DFT results

Al_N in the TiN(001)/m-HfO2(010)/TiN(001) stack with 7.5 excess O per nm², topmost electrode plane facing the oxide at interface 1, 5 Ti ligands, N_s = 9.4×10¹³ cm⁻² by LAK (remark: one site in one model; the defect moves or rebonds away from this site; includes another atom's leaving its site; includes a wider rearrangement of the stack; not checked against measurements) -> formation energy at the electrode's Fermi level (against fcc Al and N2 molecules) -1.89 eV